1. MoRh2O6 (space group P42/mnm), r²SCAN geometry: r2SCAN+SOC (remark: it has a gap, or nearly one, in some functional, so may be no metal) ballistic conductance per area (across the (001) plane) 0.139 ×10¹⁵ S/m², ballistic conductance per area (across the (100) plane) 0.107 ×10¹⁵ S/m², ballistic conductance per area (across the (110) plane) 0.117 ×10¹⁵ S/m², ballistic conductance per area (across the (101) plane) 0.117 ×10¹⁵ S/m², ballistic conductance per area (across the (111) plane) 0.120 ×10¹⁵ S/m²